First-principles data

According to r²SCAN, an O atom (of a hydroxyl; neighbours In at 2.15 Å (which has 5 O), In at 2.30 Å (7 O), In at 2.56 Å (7 O); H at 0.967 Å; 0.97 Å from the defect) at interstitial H (charge -1; as a hydroxyl; nearest metals In at 2.6 Å, In at 2.6 Å, Ga at 2.8 Å, Ga at 2.9 Å and In at 2.9 Å) in amorphous In-Ga oxide (In:Ga = 2:1) (remark: not checked against measurements; a learned potential made the glass; it may ionize in a larger cell; metals trap two of the electrons, and in HSE06 such forms are almost never as stable as charge +1; includes a lasting rearrangement of the glass; without the cell's charged background, about 0.2 eV higher per unit of positive charge; with the core hole its sign may differ) has an O 1s BE shift (initial state only) vs. mean O BE of the defect-free film of -0.04 eV and an O 1s binding energy shift in the initial-state approximation, relative to the same atom without the defect of 0.47 eV. According to LAK on r2SCAN geometries, In_Zn-doped MgZnO2 (Pmc21) at 6.25% site fraction, 1.3×10²¹ In/cm³ (ordered alloy, neutral dopants in a periodic supercell, undoped r2SCAN lattice parameters, without SOC) (remark: the same calculation in HSE06 missed its lab check) has a computed Δ(EC − EV) on doping for the host-like band edges of -0.179 eV. At the PBEsol on r2SCAN geometries level, osmium diffusion via vacancies in MoSi2 (I4/mmm) (substituting for Mo, as a complex with a vacant Mo site) (remark: not checked against measurements; may not be converged with the cell's size) shows a binding energy of the solute–vacancy pair (positive values mean binding) of 0.26 eV. According to r2SCAN+rVV10, the reaction S (adatom) + Si (top layer) → S (top layer) + Si (adatom) (an adatom's exchange into the top layer) on clean Si(001)-2×1, strained by +3.0% in its plane (2.51 nm² cell) (remark: a bare dimer is flat rather than buckled in some state; on this stretched face a flat dimer may be lower) has a difference in zero-point energy between products and reactants (products minus reactants) of -0.04 eV. According to r²SCAN, the bound Cl–vacancy pair, with the vacancy on the Si site, in Ti5Si3 (P63/mcm) (Cl with 9 Ti and 2 Si neighbors) has a minimum Cl-Ti distance of 2.51 Å, a minimum Cl-Si distance of 3.18 Å and a d(Cl–V_Si) with the vacancy at the nearest ideal Si site of 0.12 Å. At the rev-vdW-DF2 level, SiH2CH3 adsorbed on Co/Si-terminated CoSi(100) precovered with 2.6 acac per nm² (1.56 nm² cell, acac: acetylacetonate) shows an adsorbate net charge from Bader charge analysis of 0.15 e, a work function change upon adsorption, ΔΦ of -0.19 eV and a top harmonic vibrational frequency of the adsorbed species of 3036 1/cm. At the transition-state theory on RPBE//r2SCAN+rVV10 level, the ligand transfer F* + SiCl3(CH3) → Cl* + SiFCl2(CH3), which hands Cl to a top Ga atom (originally bonded to 5 F) on fivefold-coordinated site on GaF3(01-12) (in-plane supercell area: 2.01 nm2) (remark: r2SCAN+rVV10 missed its lab check on barriers) shows a log10 of the pseudo-first-order rate constant in s⁻¹ per free site, from the gas at 1 Torr and 150 °C of -11.6, a log10 of the pseudo-first-order rate constant in s⁻¹ per free site, from the gas at 1 Torr and 250 °C of -9.4 and a log10 of the pseudo-first-order rate constant in s⁻¹ per free site, from the gas at 1 Torr and 350 °C of -7.9. According to PBEsol on HSE06 geometries, gallium-site iron paired with gallium-site tin (Fe_Ga–Sn_Ga) in wurtzite GaN (P63mc) (charge 0, spin 2, about Cs symmetry, nucleus: Ga with 4 N at 1.92 to 1.96 Å, 3.26 Å from the atom with the most spin, mean of 2 alike) (remark: the isotropic part lacks core polarization) has an A_iso(⁶⁹Ga) of 7.50 MHz and a b(⁶⁹Ga) (axial hf term, A∥ = a + 2b) of 0.74 MHz. According to binary-encounter-Bethe (BEB) theory on G0W0 levels//ωB97X-D3(BJ), gaseous Sn(OH) (name: hydroxotin) (remark: not checked against measurements) has a total electron impact ionisation cross-section at 50 eV of 6.66 Å², a total electron impact ionisation cross-section at 70 eV of 6.68 Å², a total electron impact ionisation cross-section at 100 eV of 6.26 Å², a total electron impact ionisation cross-section at 200 eV of 4.76 Å², a total electron impact ionisation cross-section at 500 eV of 2.73 Å² and a total electron impact ionisation cross-section at 1000 eV of 1.63 Å². According to DD-r2SCAN, Mg on Si's site next to interstitial K in alpha-quartz SiO2 (P3221) (in its lowest form at each charge) (remark: not checked against measurements) has a charge-state transition level (0/-) referenced to the VBM of 4.05 eV. According to PBEsol, Cu (Fm-3m) (sheared along [1-10] on (111), cell otherwise free to relax) has a Cauchy shear stress τ under 17.5% shear deformation of 2.49 GPa. At the PBEsol on HSE06 geometries level, Ga on Al's site next to interstitial O in α-Al2O3 (R-3c) (charge -1, spin 1/2, about C1 symmetry, nucleus: Al with 6 O at 1.84 to 2.04 Å, 2.73 Å from the atom with the most spin) (remark: this charge is never the stable one; the isotropic part lacks core polarization) shows a ²⁷Al Fermi contact coupling A_iso of -11.6 MHz and an axial part b of the aluminum-27 hyperfine interaction (A∥ = A_iso + 2b) of 0.70 MHz. At the RPBE-D3//r2SCAN+rVV10 level, RuO4 adsorbed on H-terminated Si(110), with one H on each top Si atom (coverage 0.80 per nm², reacted: split into RuO3H (with H from the surface, on Si) and O (on Si), 1 Ru-O bond opened) (remark: not checked against measurements; other products may be lower) shows an E_ads for reactive adsorption from the gas phase (negative if exothermic) of -4.26 eV. At the r2SCAN+rVV10 level, hexagonal La2O3(0001) with 7.5 HF nm⁻² adsorbed on the initially clean surface (in-plane supercell area: 1.20 nm2) (remark: a rebuilt layer, which a real surface needn't reach; from a provisional projection) shows a mean ICOHP of the intact La–O back bonds before modification, for surface La bonded to 1 F of the added atoms of -3.35 eV and a post-modification mean ICOHP of surviving back bonds to O at surface La bonded to 1 added F of -3.30 eV. At the LAK on r2SCAN geometries level, a Ga atom (bonded to 4 O; 3.26 Å from the defect) at an O vacancy (charge 0; the missing O was bonded to 1 In, 1 Ga and 1 Zn; nearest metals Ga at 1.6 Å, Zn at 1.8 Å, In at 2.5 Å, Zn at 3.2 Å and Ga at 3.3 Å) in amorphous In-Ga-Zn oxide (In:Ga:Zn = 1:2:1) (remark: such values missed their lab check; a learned potential made the glass) shows a ⁷¹Ga C_Q of -8.6 MHz. According to r2SCAN+rVV10, the band of the antisymmetric C-H stretch of CH3 bonded to In (2 modes per cell) at the reacting site after the step InMe3 → InMe2* + Me* on clean Mo(110) (slab model with a cell area of 1.1 nm²) (remark: such values missed their lab check in r2SCAN+rVV10; the product may have lower forms) has an intensity-weighted average harmonic wavenumber of 3126 1/cm, an anharmonic wavenumber estimated from a Morse potential of 2997 1/cm and an ω_harm (D in place of H) of 2315 1/cm. According to r²SCAN, antimony in place of an tungsten atom in amorphous W36Si14N50 (mean value over the sites sampled) (remark: a learned potential made the glass) has a Sb Bader charge of 1.01 e, a Bader volume of Sb of 17.6 Å3, an atomic magnetic moment of Sb of 0 Bohr magnetons and a first-neighbour distance of the Sb atom of 2.15 Å. According to r²SCAN, Mg at the Σ5 (310)[001] symmetric tilt grain boundary in bcc W (most stable site, one solute atom per 0.79 nm²) has a distance between the magnesium solute and its closest tungsten neighbor of 2.61 Å, a Q_Bader(Mg solute) of 1.56 e and a volume of the Voronoi polyhedron around the Mg solute of 17.5 Å3. At the rev-vdW-DF2 level, a 6-layer stack of BN in Ab Bc Ca Bc Ca Bc stacking (sites lettered from the bottom, anions in capitals) (remark: not checked against measurements) shows a perpendicular separation of neighbouring atomic planes across the gap between layers 1 and 2 from the bottom of 3.272 Å, a perpendicular separation of neighbouring atomic planes across the gap between layers 2 and 3 from the bottom of 3.261 Å, a perpendicular separation of neighbouring atomic planes across the gap between layers 3 and 4 from the bottom of 3.257 Å, a perpendicular separation of neighbouring atomic planes across the gap between layers 4 and 5 from the bottom of 3.258 Å and a perpendicular separation of neighbouring atomic planes across the gap between layers 5 and 6 from the bottom of 3.272 Å. According to DD-PBE0 on HSE06 geometries, indium-site molybdenum (Mo_In) in bixbyite In2O3 (Ia-3) (charge +2, spin 1/2, on the In site with 6 O at a mean 2.19 Å, about C2 symmetry, nucleus: In with 6 O at 2.10 to 2.44 Å, 3.44 Å from the atom with the most spin, mean of 2 alike) (remark: the isotropic part lacks core polarization) has a ¹¹⁵In isotropic hyperfine constant of 33.3 MHz and a b(¹¹⁵In) (A∥ = a + 2b) of 0.58 MHz. According to TASK on r2SCAN geometries, ZnSe (F-43m) with P on 6.25% of the Se sites (1.4×10²¹ cm⁻³) (periodic array of neutral dopants, at the undoped r2SCAN lattice, no spin-orbit coupling) (remark: the same calculation in HSE06 missed its lab check) has an optical band gap widening of 0.323 eV. At the HSE06 on r2SCAN geometries level, P-site-doped GaP (F-43m) with 7.7×10²⁰ C atoms per cm³ (3.12% of that sublattice) (neutral dopants in a periodic supercell, undoped r2SCAN lattice parameters, without SOC) (remark: this method missed its lab check) shows a computed band-gap change ΔEg for jellium hole doping of the pure host to the same carrier concentration of 0.001 eV, a m*h,opt of the undoped host at matched carrier density with jellium compensation of 0.449 m_e and a bare plasma frequency ωp of the pristine host at equal hole density in a uniform neutralising background of 1.54 eV. According to r²SCAN, an O atom (bonded to 1 In and 2 Ga; 3.82 Å from the defect) at an O vacancy (charge +2; the missing O was bonded to 2 In, 1 Ga and 1 Zn; nearest metals In at 2.0 Å, Zn at 2.0 Å, In at 2.4 Å, Ga at 2.6 Å and Ga at 3.6 Å) in non-crystalline In–Ga–Zn oxide with [In]:[Ga]:[Zn] = 2:3:1 (remark: not checked against measurements; a learned potential made the glass; without the cell's charged background, about 0.2 eV higher per unit of positive charge; with the core hole its sign may differ) has an O 1s BE shift (initial state only) vs. mean O BE of the defect-free film of 0.16 eV and an O 1s binding energy shift in the initial-state approximation, relative to the same atom without the defect of 0.07 eV. At the LAK on r2SCAN geometries level, an O atom (bonded to 2 Ga and 1 Zn at 1.82 to 2.06 Å) in amorphous Ga-Zn oxide (Ga:Zn = 1:1) (defect-free, quenched sample 4) (remark: such values missed their lab check; a learned potential made the glass) shows an oxygen-17 quadrupolar coupling C_Q of 5.65 MHz.